With r²SCAN+rVV10, we obtain for bismuth tellurium iodide (BiTeI) (space group P3m1, #156) an electron effective mass for density of states calculations of 0.40 m0, an electron effective mass in the lightest direction of 0.29 m0, a largest principal value of the conduction-band effective mass tensor of 0.96 m0, an energy separation to the next conduction band at the CBM of 0.53 eV, a density of states effective mass of holes mdh of 2.15 m0 and a hole effective mass in the lightest direction of 0.75 m0.
Calculations on mercury indium selenide (HgIn2Se4) (space group Pc, #7) with r²SCAN+rVV10 yield an electron effective mass for density of states calculations of 0.12 m0, an electron effective mass in the lightest direction of 0.11 m0, a largest principal value of the conduction-band effective mass tensor of 0.14 m0, an energy separation to the next conduction band at the CBM of 0.92 eV, a density of states effective mass of holes mdh of 1.41 m0 and a hole effective mass in the lightest direction of 1.09 m0.
With r²SCAN+rVV10, we obtain for Mg3Ga2As4 (space group C2) an electron effective mass for density of states calculations of 0.18 m0, an electron effective mass in the lightest direction of 0.13 m0, a largest principal value of the conduction-band effective mass tensor of 0.26 m0, an energy separation to the next conduction band at the CBM of 0.42 eV, a density of states effective mass of holes mdh of 1.29 m0 and a hole effective mass in the lightest direction of 0.39 m0.
With r²SCAN+rVV10, we obtain for Tl5Se2Br (space group I4/mcm, #140) an electron effective mass for density of states calculations of 0.24 m0, an electron effective mass in the lightest direction of 0.18 m0, a largest principal value of the conduction-band effective mass tensor of 0.28 m0, an energy separation to the next conduction band at the CBM of 0.58 eV, a density of states effective mass of holes mdh of 0.27 m0 and a hole effective mass in the lightest direction of 0.16 m0.
Calculations on TlAlO2 (space group R-3c) with r2SCAN yield an electron effective mass for density of states calculations of 3.16 m0, an electron effective mass in the lightest direction of 0.44 m0, a largest principal value of the conduction-band effective mass tensor of 4.08 m0, an energy separation to the next conduction band at the CBM of 0.06 eV, a density of states effective mass of holes mdh of 1.45 m0 and a hole effective mass in the lightest direction of 1.13 m0.
With r²SCAN+rVV10, we obtain for ZrGeTe3Se (space group P2_1/m, #11) an electron effective mass for density of states calculations of 0.31 m0, an electron effective mass in the lightest direction of 0.14 m0, a largest principal value of the conduction-band effective mass tensor of 1.42 m0, an energy separation to the next conduction band at the CBM of 0.67 eV, a density of states effective mass of holes mdh of 1.14 m0 and a hole effective mass in the lightest direction of 0.16 m0.
Calculations on Sn3Te2I2 (space group R-3m, #166) with r²SCAN+rVV10 yield an electron effective mass for density of states calculations of 0.31 m0, an electron effective mass in the lightest direction of 0.22 m0, a largest principal value of the conduction-band effective mass tensor of 1.03 m0, an energy separation to the next conduction band at the CBM of 0.30 eV, a density of states effective mass of holes mdh of 0.20 m0 and a hole effective mass in the lightest direction of 0.13 m0.
With r2SCAN, we obtain for PdSc2RuTe2 (space group P-4m2) an electron effective mass for density of states calculations of 0.78 m0, an electron effective mass in the lightest direction of 0.44 m0, a largest principal value of the conduction-band effective mass tensor of 2.30 m0, an energy separation to the next conduction band at the CBM of 0.29 eV, a density of states effective mass of holes mdh of 0.93 m0 and a hole effective mass in the lightest direction of 0.34 m0.
Calculations on ScSeBr (space group Pmmn, #59) with r²SCAN+D4 yield an electron effective mass for density of states calculations of 3.44 m0, a smallest splitting between the lowest and next conduction bands near the conduction band minimum of 0.00 eV, an electron effective mass in the lightest direction of 1.10 m0, a largest principal value of the conduction-band effective mass tensor of 2.62 m0, an energy separation to the next conduction band at the CBM of 0.00 eV and a density of states effective mass of holes mdh of 1.21 m0.
Calculations on TaScLi4N4 (space group P2/m, #10) with r2SCAN yield an electron effective mass for density of states calculations of 1.38 m0, an electron effective mass in the lightest direction of 0.25 m0, a largest principal value of the conduction-band effective mass tensor of 5.48 m0, an energy separation to the next conduction band at the CBM of 1.50 eV, a density of states effective mass of holes mdh of 1.01 m0 and a hole effective mass in the lightest direction of 0.36 m0.
With r²SCAN+D4, we obtain for Hg3Br2 (space group C2/m, #12) an electron effective mass for density of states calculations of 0.44 m0, a smallest splitting between the lowest and next conduction bands near the conduction band minimum of 1.86 eV, an electron effective mass in the lightest direction of 0.11 m0, a largest principal value of the conduction-band effective mass tensor of 0.63 m0, an energy separation to the next conduction band at the CBM of 2.23 eV and a density of states effective mass of holes mdh of 1.14 m0.
Calculations on LuPb2SbO6 (space group R3, #146) with r2SCAN yield an electron effective mass for density of states calculations of 0.92 m0, an electron effective mass in the lightest direction of 0.40 m0, a largest principal value of the conduction-band effective mass tensor of 0.46 m0, an energy separation to the next conduction band at the CBM of 1.33 eV, a density of states effective mass of holes mdh of 4.91 m0 and a hole effective mass in the lightest direction of 1.30 m0.
With r²SCAN+rVV10, we obtain for CdPbI4 (space group C2/m, #12) an electron effective mass for density of states calculations of 0.50 m0, an electron effective mass in the lightest direction of 0.33 m0, a largest principal value of the conduction-band effective mass tensor of 0.80 m0, an energy separation to the next conduction band at the CBM of 0.68 eV, a density of states effective mass of holes mdh of 1.21 m0 and a hole effective mass in the lightest direction of 0.57 m0.
With r²SCAN+rVV10, we obtain for CrSe (space group Cccm) an electron effective mass for density of states calculations of 1.33 m0, an electron effective mass in the lightest direction of 1.00 m0, a largest principal value of the conduction-band effective mass tensor of 3.28 m0, an energy separation to the next conduction band at the CBM of 0.98 eV, a density of states effective mass of holes mdh of 1.41 m0 and a hole effective mass in the lightest direction of 0.67 m0.
Calculations on K2NiF4-type barium orthoplumbate with r²SCAN+rVV10 yield an electron effective mass for density of states calculations of 0.46 m0, an electron effective mass in the lightest direction of 0.43 m0, a largest principal value of the conduction-band effective mass tensor of 0.50 m0, an energy separation to the next conduction band at the CBM of 3.03 eV, a density of states effective mass of holes mdh of 6.59 m0 and a hole effective mass in the lightest direction of 1.96 m0.
Calculations on HfGaInS5 (space group P-3m1, #164) with r²SCAN+rVV10 yield an electron effective mass for density of states calculations of 0.39 m0, an electron effective mass in the lightest direction of 0.22 m0, a largest principal value of the conduction-band effective mass tensor of 11.32 m0, an energy separation to the next conduction band at the CBM of 0.32 eV, a density of states effective mass of holes mdh of 5.21 m0 and a hole effective mass in the lightest direction of 1.71 m0.
Calculations on In2MnNiO6 (space group P2_1/c, #14) with r²SCAN+U yield an electron effective mass for density of states calculations of 1.55 m0, a smallest splitting between the lowest and next conduction bands near the conduction band minimum of 0.18 eV, an electron effective mass in the lightest direction of 1.04 m0, a largest principal value of the conduction-band effective mass tensor of 3.14 m0, an energy separation to the next conduction band at the CBM of 0.51 eV and a density of states effective mass of holes mdh of 1.46 m0.
Calculations on ZrInS3Cl (space group P2_1/m, #11) with r²SCAN+rVV10 yield an electron effective mass for density of states calculations of 1.24 m0, an electron effective mass in the lightest direction of 0.29 m0, an energy separation to the next conduction band at the CBM of 0.41 eV, a density of states effective mass of holes mdh of 1.85 m0, a hole effective mass in the lightest direction of 0.34 m0 and a hole effective mass in the heaviest direction of 6.79 m0.
With r2SCAN, we obtain for ThTe2I2 (space group P-1, #2) an electron effective mass for density of states calculations of 2.50 m0, a largest principal value of the conduction-band effective mass tensor of 4.02 m0, a m*_DOS of holes (r2SCAN) of 3.86 m0, a hole effective mass in the lightest direction of 0.85 m0, a hole effective mass in the heaviest direction of 21.7 m0 and an avg. in-plane mh* from r2SCAN of 2.58 m0.
Calculations on Ga2GeO5 (space group P-1) with r2SCAN yield an electron effective mass for density of states calculations of 0.30 m0, an electron effective mass in the lightest direction of 0.29 m0, a largest principal value of the conduction-band effective mass tensor of 0.31 m0, an energy separation to the next conduction band at the CBM of 2.73 eV, a density of states effective mass of holes mdh of 5.20 m0 and a hole effective mass in the lightest direction of 1.64 m0.
With r²SCAN+rVV10, we obtain for GaAg2Se2I (space group Cc, #9) an electron effective mass for density of states calculations of 0.20 m0, an electron effective mass in the lightest direction of 0.16 m0, a largest principal value of the conduction-band effective mass tensor of 0.23 m0, an energy separation to the next conduction band at the CBM of 1.63 eV, a density of states effective mass of holes mdh of 1.11 m0 and a hole effective mass in the lightest direction of 0.49 m0.
With r²SCAN+rVV10, we obtain for HgCuSeI (space group Pna2_1, #33) an electron effective mass for density of states calculations of 0.22 m0, an electron effective mass in the lightest direction of 0.18 m0, a largest principal value of the conduction-band effective mass tensor of 0.27 m0, an energy separation to the next conduction band at the CBM of 0.94 eV, a density of states effective mass of holes mdh of 1.51 m0 and a hole effective mass in the lightest direction of 0.60 m0.
With r2SCAN, we obtain for Ag2Cs3Ge2Cl9 (space group Cm, #8) an electron effective mass for density of states calculations of 0.52 m0, an electron effective mass in the lightest direction of 0.39 m0, a largest principal value of the conduction-band effective mass tensor of 1.24 m0, an energy separation to the next conduction band at the CBM of 0.91 eV, a density of states effective mass of holes mdh of 0.69 m0 and a hole effective mass in the lightest direction of 0.25 m0.
Calculations on BiYO2Br2 (space group Pmma, #51) with r²SCAN+rVV10 yield an electron effective mass for density of states calculations of 0.71 m0, an electron effective mass in the lightest direction of 0.44 m0, a largest principal value of the conduction-band effective mass tensor of 1.83 m0, an energy separation to the next conduction band at the CBM of 0.12 eV, a density of states effective mass of holes mdh of 2.08 m0 and a hole effective mass in the lightest direction of 0.66 m0.
With r²SCAN+rVV10, we obtain for GaTeI (space group Pnnm, #58) an electron effective mass for density of states calculations of 0.99 m0, an electron effective mass in the lightest direction of 0.23 m0, a largest principal value of the conduction-band effective mass tensor of 1.26 m0, an energy separation to the next conduction band at the CBM of 0.16 eV, a density of states effective mass of holes mdh of 2.11 m0 and a hole effective mass in the lightest direction of 0.39 m0.
Calculations on RhFeO3 (space group R-3, #148) with r²SCAN+U yield an electron effective mass for density of states calculations of 11.80 m0, a smallest splitting between the lowest and next conduction bands near the conduction band minimum of 0.01 eV, an electron effective mass in the lightest direction of 4.44 m0, a largest principal value of the conduction-band effective mass tensor of 5.95 m0, an energy separation to the next conduction band at the CBM of 0.13 eV and a density of states effective mass of holes mdh of 14.79 m0.
Calculations on AuRbI3 (space group C2/m, #12) with r²SCAN+rVV10 yield an electron effective mass for density of states calculations of 1.10 m0, an electron effective mass in the lightest direction of 0.11 m0, an energy separation to the next conduction band at the CBM of 2.72 eV, a density of states effective mass of holes mdh of 1.06 m0, a hole effective mass in the lightest direction of 0.25 m0 and a hole effective mass in the heaviest direction of 2.98 m0.
With r²SCAN+rVV10, we obtain for Hg2SiSe4 (space group I-4) an electron effective mass for density of states calculations of 0.15 m0, an electron effective mass in the lightest direction of 0.14 m0, a largest principal value of the conduction-band effective mass tensor of 0.18 m0, an energy separation to the next conduction band at the CBM of 1.15 eV, a density of states effective mass of holes mdh of 1.90 m0 and a hole effective mass in the lightest direction of 0.62 m0.
Calculations on PbZrAs2O8 (space group C2/m, #12) with r2SCAN yield an electron effective mass for density of states calculations of 0.95 m0, an electron effective mass in the lightest direction of 0.52 m0, a largest principal value of the conduction-band effective mass tensor of 2.62 m0, an energy separation to the next conduction band at the CBM of 0.74 eV, a density of states effective mass of holes mdh of 2.85 m0 and a hole effective mass in the lightest direction of 0.98 m0.
Calculations on BiRhS (space group P213) with r²SCAN+D4 yield an electron effective mass for density of states calculations of 3.067 m0, an electron effective mass in the lightest direction of 0.926 m0, a largest principal value of the conduction-band effective mass tensor of 0.926 m0, an energy separation to the next conduction band at the CBM of 0.03 eV, a density of states effective mass of holes mdh of 2.199 m0 and a hole effective mass in the lightest direction of 0.43 m0.
Calculations on barium monosulfide (BaS) (space group P6_3/mmc, #194) with r2SCAN yield an electron effective mass for density of states calculations of 1.23 m0, an electron effective mass in the lightest direction of 0.46 m0, a largest principal value of the conduction-band effective mass tensor of 0.58 m0, an energy separation to the next conduction band at the CBM of 0.53 eV, a density of states effective mass of holes mdh of 0.96 m0 and a hole effective mass in the lightest direction of 0.47 m0.
Calculations on AgYBaSe3 (space group Cmcm, #63) with r²SCAN+rVV10 yield an electron effective mass for density of states calculations of 0.75 m0, an electron effective mass in the lightest direction of 0.40 m0, a largest principal value of the conduction-band effective mass tensor of 1.10 m0, an energy separation to the next conduction band at the CBM of 0.55 eV, a density of states effective mass of holes mdh of 0.71 m0 and a hole effective mass in the lightest direction of 0.38 m0.